| Crystal | Case | Functional | Remark | E_ads for reactive adsorption from the gas phase (negative if exothermic) [eV] |
|---|---|---|---|---|
| Zr(NMe2)4 adsorbed on amorphous HfO2 with 6.7 OH per nm² | coverage 0.84 per nm², reacted: ZrC8H25N4 (with H from the surface, on Hf and O) | HSE06-D3//r2SCAN+rVV10 | not checked against measurements; one small patch, and a learned potential made the glass; other products may be lower | -2.98 |
| F₂ adsorbed at the bare (010) face of β-Ga₂O₃ | coverage 0.73 per nm², reacted: split into 2 × F (on Ga), 1 F-F bond opened | RPBE-D3//r2SCAN+rVV10 | not checked against measurements; the program warned about an electronic state; the gap nearly closes, so it's sensitive to the cell and method; the surface is metastable, as it has a lower form | -5.35 |
| O₃ on a Si₀.₅Ge₀.₅(100) slab with Si-bound OH and Ge-bound H on each dimer, on alternating sides of the row | coverage 0.82 per nm², reacted: split into 3 × O (on Si), 2 O-O bonds opened | rev-vdW-DF2//r2SCAN+rVV10 | not checked against measurements; one random arrangement of the alloy; other products may be lower | -11.62 |
| GaMe3 adsorbed on chlorinated rutile TiO2(110), with 2.6 terminal Cl and 2.6 bridging Cl per nm² | coverage 0.87 per nm², reacted: split into GaCH3 (on Cl and O) and C2H6 (unbound), 2 Ga-C bonds opened and 1 C-C bond formed | rev-vdW-DF2//r2SCAN+rVV10 | not checked against measurements; electrons probably enter the slab's conduction band, so it's sensitive to the cell and method; depends on the slab's thickness; other products may be lower | -2.55 |
| HNEt2 adsorbed on α-cristobalite SiO2(101) with 4.9 single silanols per nm² | coverage 0.61 per nm², reacted: C4H12N (with H from the surface, unbound) | r2SCAN+rVV10 | this method missed its lab check; other products may be lower | -1.07 |
| MoCl₅/monoclinic ZrO₂(-111) adsorption system, bare surface | coverage 0.75 per nm², reacted: split into MoCl4 (on O and Zr) and Cl (on Zr), 1 Mo-Cl bond opened | ωB97M-V//r2SCAN+rVV10 | not checked against measurements; other products may be lower | -4.14 |
| hexafluorobutadiene adsorbed on AlN(0001), with NH2 on three in four of the top Al atoms and NH3 on the rest | coverage 1.00 per nm², reacted: split into C4HF5 (with H from the surface, on N) and F (unbound), 1 C-F bond opened | r2SCAN+rVV10 | not checked against measurements; the slab has an unscreened polarization field; other products may be lower | -2.57 |
| (CH3)2AlCl adsorbed on Si(100)-(2×1) with each dimer atom bonded to a single Br | coverage 0.85 per nm², reacted: split into AlCH3ClBr (with Br from the surface, unbound) and CH3 (on Si), 1 Al-C bond opened | HSE06-D3//r2SCAN+rVV10 | not checked against measurements; counts from the monomer, though the vapour can be largely dimers; other products may be lower | -1.37 |
| B₂H₆ adsorbed on the fluorinated wurtzite ZnO(10-10) surface with a surface F density of 11.9 nm⁻² | coverage 0.75 per nm², reacted: 1 of its B on 1 O, 1 of its H on 1 Zn, rearranged, and in the adsorbate 1 B-H bond opened, and in the surface 1 Zn-O bond opened and 1 Zn-O bond formed | RPBE-D3//r2SCAN+rVV10 | not checked against measurements; the surface is metastable, as it has a lower form; other products may be lower | -0.08 |
| SiH₄(ads) on clean Ti(0001) | coverage 0.84 per nm², reacted: split into SiH (on Ti) and 3 × H (on Ti), 3 Si-H bonds opened | rev-vdW-DF2 | the same calculation in r2SCAN+rVV10 missed its lab check; the program warned about an electronic state | -4.42 |
| O₃ adsorbed on GaN(0001) with NH₂ on 3/4 of the top Ga atoms and NH₃ on the remaining 1/4 | coverage 0.95 per nm², reacted: split into O (on N) and O2 (unbound), 1 O-O bond opened | ωB97M-V//r2SCAN+rVV10 | not checked against measurements; the slab has an unscreened polarization field; other products may be lower | -2.08 |
| SiCl₂/C54-TiSi₂(001) adsorption system with a bare substrate | coverage 0.64 per nm², reacted: split into Si (on Si and Ti) and 2 × Cl (on Ti), 2 Si-Cl bonds opened | optB88-vdW | not checked against measurements; the thin slab distorts; the surface is metastable, as it has a lower form; other products may be lower | -4.35 |
| SiH2Cl2 adsorbed on bare Ir(111) | coverage 0.98 per nm², reacted: split into SiCl2 (on Ir) and 2 × H (on Ir), 2 Si-H bonds opened | r2SCAN+rVV10 | this method missed its lab check | -3.19 |
| HfCl₄ on the unhydroxylated, clean rutile SnO₂(110) slab | coverage 0.78 per nm², reacted: split into HfCl3 (on O and Sn) and Cl (on Sn), 1 Hf-Cl bond opened | HSE06-D3//r2SCAN+rVV10 | not checked against measurements; depends on the slab's thickness; other products may be lower | -4.44 |
| ClF3 adsorbed on 4H-SiC(0001), with one H on each top Si atom | coverage 1.02 per nm², reacted: split into FCl (unbound) and 2 × F (on Si), 2 Cl-F bonds opened | r2SCAN+rVV10 | not checked against measurements; other products may be lower | -6.92 |
| H2S adsorbed on fluorinated bixbyite Y2O3(111), with 3.1 bridging F per nm² | coverage 0.52 per nm², reacted: split into SH (on Y) and H (on O), 1 S-H bond opened | RPBE-D3//r2SCAN+rVV10 | not checked against measurements; other products may be lower | -1.59 |